Calculated properties

According to r2SCAN meta-GGA, Ti3Pt4 in R-3 has a 3d orbital population per Ti atom (occupied states) of 2.8, a titanium 3d band centre (filled states only, Fermi level at zero) of -2.71 eV, a 5d orbital population per Pt atom (occupied states) of 8.9 and a platinum 5d band centre (filled states only, Fermi level at zero) of -4.08 eV. At the r2SCAN meta-GGA level, Ba$_2$Mg$_4$InGe$_3$ in P-4m2, no. 115 shows a 4s orbital population per Ge atom (occupied states) of 1.7, a germanium 4s band centre (filled states only, Fermi level at zero) of -8.01 eV, a 4p orbital population per Ge atom (occupied states) of 4.1 and a germanium 4p band centre (filled states only, Fermi level at zero) of -1.77 eV. At the r2SCAN+U level, Pu$_6$VO$_{12}$ in P-1, no. 2 shows a 6d orbital population per Pu atom (occupied states) of 1.3, a plutonium 6d band centre (filled states only, Fermi level at zero) of -5.10 eV, a 5f orbital population per Pu atom (occupied states) of 5.0, a plutonium 5f band centre (filled states only, Fermi level at zero) of -1.99 eV, a 3d orbital population per V atom (occupied states) of 3.1 and a vanadium 3d band centre (filled states only, Fermi level at zero) of -2.76 eV. According to r2SCAN meta-GGA, Sc$_9$HfZr$_2$ in P4/mmm, no. 123 has a 3d orbital population per Sc atom (occupied states) of 1.8, a scandium 3d band centre (filled states only, Fermi level at zero) of -0.91 eV, a 5d orbital population per Hf atom (occupied states) of 3.2, a hafnium 5d band centre (filled states only, Fermi level at zero) of -0.97 eV, a 4d orbital population per Zr atom (occupied states) of 3.4 and a zirconium 4d band centre (filled states only, Fermi level at zero) of -0.92 eV. At the r2SCAN meta-GGA level, Fr$_2$TlScF$_6$ in Fm-3m, no. 225 shows a 6s orbital population per Tl atom (occupied states) of 1.9, a DOS-weighted average of E − E$_{VBM}$ over occupied Tl 6s states of -1.83 eV, a 6p orbital population per Tl atom (occupied states) of 0.5, a DOS-weighted average of E − E$_{VBM}$ over occupied Tl 6p states of -3.68 eV, a 3d orbital population per Sc atom (occupied states) of 1.1 and a DOS-weighted average of E − E$_{VBM}$ over occupied Sc 3d states of -3.08 eV. According to r2SCAN meta-GGA, BaAg2In2 in C2/c has a 5p orbital population per In atom (occupied states) of 2.5 and an indium 5p band centre (filled states only, Fermi level at zero) of -2.19 eV. At the r2SCAN meta-GGA level, Y$_6$PtAs$_2$Se$_3$ in C2/m, no. 12 shows a 4d orbital population per Y atom (occupied states) of 2.0, a 5d orbital population per Pt atom (occupied states) of 9.0, a platinum 5d band centre (filled states only, Fermi level at zero) of -3.68 eV, a 4s orbital population per As atom (occupied states) of 1.5, an arsenic 4s band centre (filled states only, Fermi level at zero) of -11.27 eV and a 4p orbital population per As atom (occupied states) of 4.0. According to r2SCAN+rVV10, BaAg2TiSe3S in P1 has a 4p orbital population per Se atom (occupied states) of 4.9, a DOS-weighted average of E − E$_{VBM}$ over occupied Se 4p states of -3.03 eV, a 3p orbital population per S atom (occupied states) of 4.9 and a DOS-weighted average of E − E$_{VBM}$ over occupied S 3p states of -3.51 eV. According to r2SCAN meta-GGA, HfZr$_2$Pd$_2$Cu$_2$As$_4$ in Pm, no. 6 has a 3d orbital population per Cu atom (occupied states) of 9.7, a copper 3d band centre (filled states only, Fermi level at zero) of -3.84 eV, a 4s orbital population per As atom (occupied states) of 1.6, an arsenic 4s band centre (filled states only, Fermi level at zero) of -12.18 eV, a 4p orbital population per As atom (occupied states) of 3.8 and an arsenic 4p band centre (filled states only, Fermi level at zero) of -4.25 eV. At the r2SCAN meta-GGA level, CaNi2Al9 in I41/amd shows a 3d orbital population per Ni atom (occupied states) of 8.9, a nickel 3d band centre (filled states only, Fermi level at zero) of -2.76 eV, a 3p orbital population per Al atom (occupied states) of 2.3 and an aluminum 3p band centre (filled states only, Fermi level at zero) of -4.32 eV. At the r2SCAN+rVV10 level, Y$_6$Sn$_2$AsTe$_3$ in C2/m, no. 12 shows a 4d orbital population per Y atom (occupied states) of 2.0, a 5s orbital population per Sn atom (occupied states) of 1.3, a tin 5s band centre (filled states only, Fermi level at zero) of -7.40 eV, a 5p orbital population per Sn atom (occupied states) of 3.3, a tin 5p band centre (filled states only, Fermi level at zero) of -1.72 eV and a 4s orbital population per As atom (occupied states) of 1.5. According to r2SCAN+rVV10, Fr2NbBr4Cl2 in I4/mmm has a 4d orbital population per Nb atom (occupied states) of 3.6, a 4p orbital population per Br atom (occupied states) of 5.5, a DOS-weighted average of E − E$_{VBM}$ over occupied Br 4p states of -2.88 eV, a 3p orbital population per Cl atom (occupied states) of 5.4 and a DOS-weighted average of E − E$_{VBM}$ over occupied Cl 3p states of -3.96 eV. At the r2SCAN+rVV10 level, Fr4BeBi2 in R-3m shows a 6s orbital population per Bi atom (occupied states) of 1.7, a DOS-weighted average of E − E$_{VBM}$ over occupied Bi 6s states of -9.64 eV, a 6p orbital population per Bi atom (occupied states) of 4.3 and a DOS-weighted average of E − E$_{VBM}$ over occupied Bi 6p states of -0.82 eV. At the r2SCAN meta-GGA level, Ni$_3$SnSe$_4$ in C2, no. 5 shows a 3d orbital population per Ni atom (occupied states) of 8.8, a nickel 3d band centre (filled states only, Fermi level at zero) of -1.96 eV, a 5s orbital population per Sn atom (occupied states) of 1.5, a tin 5s band centre (filled states only, Fermi level at zero) of -7.85 eV, a 5p orbital population per Sn atom (occupied states) of 2.0 and a 4p orbital population per Se atom (occupied states) of 4.6. At the r2SCAN meta-GGA level, La3Pd8Ga3 in C2/m shows a 4s orbital population per Ga atom (occupied states) of 1.2, a gallium 4s band centre (filled states only, Fermi level at zero) of -6.72 eV, a 4p orbital population per Ga atom (occupied states) of 2.0 and a gallium 4p band centre (filled states only, Fermi level at zero) of -2.98 eV. At the r2SCAN meta-GGA level, CaLaMgSn in F-43m, no. 216 shows a 5d orbital population per La atom (occupied states) of 2.8, a lanthanum 5d band centre (filled states only, Fermi level at zero) of -1.84 eV, a 4f orbital population per La atom (occupied states) of 0.2, a lanthanum 4f band centre (filled states only, Fermi level at zero) of -0.99 eV, a 5s orbital population per Sn atom (occupied states) of 1.5 and a tin 5s band centre (filled states only, Fermi level at zero) of -7.49 eV.